Calculated properties

Q: What does r²SCAN give for In2Ga2PAs3 (R3m) (+3% biaxial strain in the (10-10) plane)?
A: The energy relative to the unstrained cell is 17.71 meV/atom and the mean in-plane stress, positive in tension is 3.642 GPa.